DFT results

Q: What does dielectric-dependent range-separated hybrid r²SCAN give for vanadium on Mo's site in free-standing monolayer MoSi2N4 (remark: such values missed their lab check)?
A: The (0/−) acceptor level above the valence band is 1.00 eV, the (0/−) acceptor level below the conduction band is 1.85 eV and the ε(0/-1) − E_vac is -5.03 eV.